Zr7ScPb8 in Cm | SCAN (remark: doubtful: it includes the strain energy of another functional's geometry) | energy of mixing from ScPb and ZrPb in the Pnma structure -3.011 meV/atom
Zr₅Sc₃Pb₈ in Cm | optB86b-vdW (remark: doubtful: it includes the strain energy of another functional's geometry) | energy of mixing from ScPb and ZrPb in the Pnma structure -3.569 meV/atom